Simulation summary

Within r2SCAN, praseodymium aluminum germanide (Pr$_{2}$AlGe$_{6}$) (C2/m) is found to have a plasma frequency of 3.02 eV, a rms Fermi velocity of 5.66 ×10⁵ m/s, a resistivity times mean free path of 33.9 ×10⁻¹⁶ Ω m², a lowest plasma frequency of 1.99 eV, a highest plasma frequency of 3.60 eV and a resistivity times mean free path along best axis of 24.7 ×10⁻¹⁶ Ω m².

Mn2IrGe (P4/mmm) was studied in r2SCAN, where its mean Bader charge (Mn) equals 0.71 e, its mean Bader charge (Ir) equals -1.25 e and its mean Bader charge (Ge) equals -0.17 e.

scandium copper silicide (ScCu$_{6}$Si$_{2}$) (P4/mmm) was studied in r2SCAN, where its resistivity times mean free path along worst axis equals 11.7 ×10⁻¹⁶ Ω m².

Within r²SCAN+U, nickel scandium neptunium oxide (NiSc$_{2}$NpO$_{8}$) (C2/m) is found to have a formation energy of -2.78 eV per atom.